DFT results

Cr5WOs2S8 (P1) | DFT (PBEsol) | bulk modulus B_0 180 GPa